Computed values

According to DFT-r2SCAN, Ce3Ga [Pm-3m] has a formation enthalpy of -0.33 eV per atom. At the DFT-r2SCAN level, hexagonal TiCrAs [P-62m] shows a maximum local moment m_max of 2.55 μB, a net magnetization of 0.55 T, a magnitude of the spin polarisation of the Fermi-level density of states of 51 % and an energy gain of the FM state over the most stable alternative spin configuration of 90 meV per magnetic atom. According to DFT-r2SCAN, hexagonal Nb3VS6 [P6_322] has a ρ of 4.87 g/cm³, a signed distance to the hull of all other phases (positive above) of -49 meV/atom, a cohesive energy per atom of 5.58 eV per atom and a DOS at EF of 0.04 per eV per atom. According to DFT-HSE06, Ba2BiInSe5 [Cmc21] has a formation enthalpy of -1.37 eV per atom.